Simulation summary

When a neutral Ge vacancy in trigonal Bi4GeTe7 (P-3m1, #164) is calculated with r²SCAN+rVV10, the change in net magnetic moment per vacancy is 0.00 Bohr magnetons.
We ran DFT-r2SCAN on a neutral N vacancy in hexagonal WNaN2 (P6_3/mmc, #194) and found that its change in net magnetic moment per vacancy is 4.64 Bohr magnetons.
When a neutral N vacancy in triclinic Sr21B6N20 (P1, #1) is calculated with DFT-r2SCAN, the change in net magnetic moment per vacancy is 1 Bohr magnetons.
When a neutral Fe vacancy in monoclinic RhFeSi2 (P2_1, #4) is calculated with DFT-r2SCAN, the change in net magnetic moment per vacancy is 2.75 Bohr magnetons.
When a neutral Cu vacancy in CoCu7Al6 (R-3m) is calculated with DFT-r2SCAN, the change in net magnetic moment per vacancy is 0.00 Bohr magnetons.
We ran DFT-r2SCAN on a neutral Ni vacancy in NiPd2Al2Si (P212121) and found that its change in net magnetic moment per vacancy is 0.00 Bohr magnetons.
We ran r²SCANh on a neutral Se vacancy in Na3LiW4Mo2Se8 (P-1) and found that its change in net magnetic moment per vacancy is 0.00 Bohr magnetons.
We ran DFT-r2SCAN on a neutral O vacancy in rhombohedral HfCd2PbO6 (R3, #146) and found that its change in net magnetic moment per vacancy is 0.00 Bohr magnetons.
We ran DFT-r2SCAN on a neutral Sn vacancy in orthorhombic Sn2GaBr5 (Cmcm, #63) and found that its change in net magnetic moment per vacancy is 0.00 Bohr magnetons.
When a neutral Cd vacancy in rhombohedral ordered CdTe0.5S0.5 (R3m, #160) is calculated with r²SCAN+rVV10, the change in net magnetic moment per vacancy is 0.00 Bohr magnetons.
We ran DFT-r2SCAN on a neutral Sc vacancy in ScH2Br (Pca21) and found that its change in net magnetic moment per vacancy is 1 Bohr magnetons.
When a neutral O vacancy in hexagonal Ni2K2Si2O7 (P6_3/mcm, #193) is calculated with r²SCAN+U, the change in net magnetic moment per vacancy is 0.00 Bohr magnetons.